Calculated properties

Within PBEsol+DMFT, Ti2FeIr2PdZnGa (I212121) (-2.4% uniaxial strain along [100]) is found to have a largest long-lived d-shell local moment in the paramagnetic state of 0.462 μB, a largest equal-time local magnetic moment of any d shell of 1.768 μB and a quasi-particle mass in units of the bare band mass of 1.465.
Ni2Se3 (R-3m) was studied in PBEsol+DMFT, where its largest long-lived d-shell local moment in the paramagnetic state equals 0.072 μB, its largest equal-time local magnetic moment of any d shell equals 1.087 μB and its quasi-particle mass in units of the bare band mass equals 1.204.
Within PBEsol+DMFT, Ta2WVTe8 (P3m1) (-1.6% biaxial strain in the (0001) plane) is found to have a largest long-lived d-shell local moment in the paramagnetic state of 0.804 μB, a largest equal-time local magnetic moment of any d shell of 2.021 μB and a quasi-particle mass in units of the bare band mass of 1.319.
Within PBEsol+DMFT, Ta2NbAl5 (I4/mmm, no. 139) is found to have a largest long-lived d-shell local moment in the paramagnetic state of 0.100 μB, a largest equal-time local magnetic moment of any d shell of 1.720 μB and a quasi-particle mass in units of the bare band mass of 1.039.